Computed values

PBEsol+DMFT gives a freestanding sheet of Hf₂VS₄Te₂ (C2/m) (2 layers thick) a largest lasting moment of a d shell in the paramagnet of 1.835 μB, a largest instantaneous moment of a d shell of 2.322 μB and a mass enhancement of the quasiparticles of 3.089. DFT (PBEsol) predicts that a neutral gallium-site vacancy (V_Ga) (site 3 of 3) in In₃Ga₅N₈ (Cm) (supercell size: 32 atoms, reference: pure elements) has a defect formation energy of 7.46 eV. optPBE-vdW predicts that NbIr (P21/m) has a density of states within about 0.2 eV of the Fermi level of 0.705 states/eV per atom and a mean Fermi velocity of 4.772 10⁵ m/s. DFT (PBEsol) gives a thin film exposing the (100) face of NbNi₈ (~11 Å thick ({110} of the parent cubic lattice), outermost Ni replaced by Cu) a net moment of 0.04 μB/atom. HISS predicts that a neutral Ir-on-Ga antisite in Ti5IrGa2 (I4/mmm) (32-atom cell) has a density of states within about 0.4 eV of the Fermi level of 0.505 states/eV per atom. hybrid DFT (HSE06) gives a barium-for-lanthanum substitution (Ba_La) (site 1 of 2) in MgLa₃In₁₂ (P4/mmm) (1-in-6 replacement) a density of states within about 0.4 eV of the Fermi level of 0.363 states/eV per atom. DFT (PBEsol) gives MgMnPd₆(100) surface (I4mm) (3.9 Å thick film) a mean distance to the nearest neighbour of 2.633 Å, a distance between the film's outermost nuclei of 2.301 Å and a shortest distance between two atoms of 2.574 Å. r²SCAN+SOC predicts that ZrPt₄Pd(010) surface (Cmcm) (17.8 Å thick film) has a calculated band gap of 0.00 eV. BLYP predicts that the (100) surface of WPtAu (P4/nmm) (6.9 Å film) (remark: doubtful: it includes the strain energy of another functional's geometry) has a surface energy of 1.26 J/m2. hybrid DFT (HSE06) gives the (100) surface of Zr2Ti3Ge4 (P21/c) (13.0 Å film) a density of states within about 0.2 eV of the Fermi level of 0.511 states/eV per atom. r²SCAN+D3(BJ) predicts that a selenium-for-chlorine substitution (Se_Cl) in Ag₂ZnCl₄ (I4̄) (with 3.12% selenium) has a net spin moment of the cell of 1 μB and a largest spin moment on one atom of 0.361 μB. PET-OMat-S (machine-learned potential) predicts that Cr₄MoWS₄Se₈ (Cm) (remark: doubtful: it includes the strain energy of another functional's geometry) has an energy of formation of -0.60 eV/atom.